formula, case, theory, remark, result
amorphous HfO2 with 6.7 OH per 100 Å² of surface, "tetraisopropoxohafnium adsorbed, 2.39 nm² cell", r2SCAN+rVV10, one patch of a glass that a learned potential made, "shortest adsorbate–surface Hf–O distance (Hf of the adsorbate, O of the surface) 2.16 Å; shortest adsorbate–surface O–Hf distance (O of the adsorbate, Hf of the surface) 2.18 Å; shortest adsorbate–surface O–H distance (O of the adsorbate, H of the surface) 1.60 Å; maximum fractional increase in the molecule's Hf-O bond length upon adsorption 11 %; net charge of the adsorbed molecule by Bader charge analysis 0.02 e"
amorphous InGaZnO4 with 6.9 OH per nm², "(cyclopentadienyl)tris(dimethylamido)hafnium adsorbed, 1.16 nm² cell", r2SCAN+rVV10, one patch of a glass that a learned potential made; the slab has a lower form, "shortest adsorbate–surface Hf–O distance (Hf of the adsorbate, O of the surface) 2.13 Å; shortest adsorbate–surface N–Ga distance (N of the adsorbate, Ga of the surface) 1.99 Å; shortest adsorbate–surface N–H distance (N of the adsorbate, H of the surface) 1.66 Å; maximum fractional increase in the molecule's Hf-N bond length upon adsorption 13 %; net charge of the adsorbed molecule by Bader charge analysis 0.17 e"